DFT results

Calculations on a (100)-oriented surface of orthorhombic TiPdAlAs (Pmn21, #31) (9.0 Å thick) with PET-OMat-S (machine-learned potential) yield a surface energy of 1.15 J/m2. With DFT-r2SCAN, we obtain for Sc substituting for Mo in a sheet of WMoTe4 (1 in 6) a work function of 4.77 eV. With DFT-PBEsol, we obtain for the (110) surface of chalcopyrite LiInSe2 (I-42d) (6.3 Å film) an electron affinity of 3.93 eV. Calculations on a neutral tantalum monovacancy (V_Ta) (6-fold site) in hexagonal TaN (P-62m, #189) (cell size N_atoms = 36) with rev-vdW-DF2 yield a density of states within about 0.4 eV of the Fermi level of 0.197 states/eV per atom. With DFT-r2SCAN, we obtain for a (110)-oriented surface of orthorhombic ordered Ge0.5Si0.5O2 (C2221, #20) (15.2 Å thick) (remark: doubtful: it includes the strain energy of another functional's geometry) a surface energy of 0.99 J/m2. Calculations on SnSiO4 (C2) with DFT-PBE yield a hole mass (harmonic mean over directions) of 2.295 m_e and a highest zone-centre vibration of the computed cell of 1054 cm⁻¹. With DFT-r2SCAN, we obtain for a (010)-oriented surface of monoclinic NaY2ScS4 (C2/m, #12) (3.9 Å thick) (remark: doubtful: it includes the strain energy of another functional's geometry) a surface energy of 0.95 J/m2. With PBE+D3(BJ), we obtain for CdO (Fm-3m) (remark: doubtful) a density of states within about 0.4 eV of the Fermi level of 0.044 states/eV per atom. With DFT-PBE, we obtain for a (11-20)-oriented surface of rhombohedral Cs2O (R-3m, #166) (12.8 Å thick) an ionization energy of 2.05 eV. Calculations on a (001)-oriented surface of beta-Ag2Te (15.5 Å thick) with RPBE (remark: doubtful: the gap is so narrow that the bands may be crossed or inverted) yield a calculated smallest direct gap of 0.032 eV. With DFT (LDA), we obtain for hexagonal MnPdSi (P-62m, #189) a density of 7.961 g/cm³, a mean distance to the nearest neighbour of 2.421 Å, a lattice constant a of 6.311 Å, a lattice constant c of 3.437 Å and a mean distance from Si to its 9 nearest neighbours of 2.483 Å. With DFT-PBEsol, we obtain for a (010)-oriented surface of monoclinic TlBS3 (P21/c, #14) (11.8 Å thick) an electron affinity of 2.94 eV. Calculations on bromine substituting for selenium (Br_Se) (site 5 of 7) in trigonal ordered PtS0.6Se1.4 (P3m1, #156) (4.76% Br substitution) with rev-vdW-DF2 yield a lattice constant a of 3.721 Å, a lattice constant c of 25.09 Å, a mean distance from the doped site to its 3 nearest neighbours of 2.676 Å and a change in volume per atom of 1.125 %. With PET-OMat-S (machine-learned potential), we obtain for a (010)-oriented surface of monoclinic PtPdSi2 (P21/m, #11) (5.4 Å thick) a surface energy of 1.29 J/m2. With DFT-PBE, we obtain for aluminum substituting for tin (Al_Sn) (next to 4 Ge) in trigonal Sn3CGe2 (P3m1, #156) (site fraction 1/12) a lattice constant a of 4.078 Å, a lattice constant c of 10.27 Å, a mean distance from the doped site to its 4 nearest neighbours of 2.457 Å and a change in volume per atom of -2.503 %. Calculations on a (110)-oriented surface of cubic LiMg2Ga (Fm-3m, #225) (6.9 Å thick) with DFT-PBEsol (remark: doubtful) yield a density of states within about 0.2 eV of the Fermi level of 0.317 states/eV per atom. With DFT-PBEsol, we obtain for a (110)-oriented surface of tetragonal Fe4CoPt5 (P4/mmm, #123) (7.6 Å thick) a density of states within about 0.2 eV of the Fermi level of 1.083 states/eV per atom, a spin polarisation near the Fermi level of -51.95 % and a largest spin moment on one atom of 3.091 μB. Calculations on a neutral oxygen monovacancy (V_O) in trigonal PbSb2O6 (P-31m, #162) (cell size N_atoms = 27) with DFT-r2SCAN yield a mean outward shift of the defect site's first shell of neighbours of -0.053 Å and a largest shift of a host atom of 0.279 Å. With DFT-PBEsol, we obtain for monoclinic Hg2TeO4 (P2/c, #13) a hole mass (harmonic mean over directions) of 0.689 m_e. Calculations on a sheet of Sb4Se3Te3 (Pm) (1 layer) with HSE06@PBE yield a calculated band gap of 1.19 eV. Experiment gives bulk Sb2Se1.5Te1.5 (alloy) an optical gap of 0.09 eV (optical properties). Calculations on a (11-20)-oriented surface of nickeline (NiAs) (5.4 Å thick) with DFT-PBEsol yield a surface energy of 1.27 J/m2. Calculations on Ga substituting for Au in Au (Fm-3m) (3.7% Ga) with DFT-PBE yield a lattice constant a of 4.154 Å, a mean distance from the doped site to its 12 nearest neighbours of 2.914 Å and a change in volume per atom of -0.167 %. Calculations on a (100)-oriented surface of body-centered tetragonal ZnO (11.0 Å thick) with r²SCAN+D3(BJ) yield a calculated band gap of 1.41 eV. In experiments on bulk ZnO (P63mc), the band gap is 3.44 eV. Calculations on a (11-20)-oriented surface of rhombohedral ordered In0.2Ga0.4Al0.4As (R3m, #160) (6.1 Å thick) with DFT-PBEsol yield an ionization energy of 5.15 eV. With WC, we obtain for tetragonal LiCu (P4/mmm, #123) a density of states within about 0.4 eV of the Fermi level of 0.322 states/eV per atom, a Drude plasma energy (mean over directions) of 7.740 eV, a Drude plasma energy (in the basal plane) of 8.033 eV, a Drude plasma energy (along c) of 7.117 eV, a resistivity times mean free path, ρλ (mean over directions) of 8.182 10⁻¹⁶ Ω m² and a resistivity times mean free path, ρλ (in the basal plane) of 7.897 10⁻¹⁶ Ω m². Calculations on cubic ZrNbF6 (Fm-3m, #225) with DFT-PBE (remark: doubtful) yield a density of states within about 0.4 eV of the Fermi level of 0.834 states/eV per atom. Calculations on a (110)-oriented surface of tetragonal SiS2 (9.5 Å thick) with DFT-HSE06 yield a calculated band gap of 3.50 eV. Calculations on a (100)-oriented surface of monoclinic Ta2NbC3 (C2/m, #12) (6.7 Å thick) with DFT-r2SCAN (remark: doubtful: it includes the strain energy of another functional's geometry) yield a surface energy of 1.61 J/m2. Calculations on neutral antimony on the indium site (Sb_In) (next to 1 As and 3 Sb) in monoclinic ordered In0.4Ga0.6As0.6Sb0.4 (Cm, #8) (cell size N_atoms = 30) with DFT-PBEsol yield a mean outward shift of the defect site's first shell of neighbours of 0.094 Å and a largest shift of a host atom of 0.288 Å. With AM05, we obtain for a (010)-oriented surface of orthorhombic BaAg2SnSe4 (I222, #23) (7.4 Å thick) an ionization energy of 5.19 eV. Calculations on neutral niobium on the molybdenum site (Nb_Mo) in hexagonal NbMoN2 (P63/mmc, #194) (cell size N_atoms = 32) with PW91 yield a density of states within about 0.4 eV of the Fermi level of 0.299 states/eV per atom. Calculations on a (101)-oriented surface of tetragonal CuO (P42/mmc, #131) (10.0 Å thick) with DFT-PBE (remark: doubtful: it includes the strain energy of another functional's geometry) yield a surface energy of 0.54 J/m2.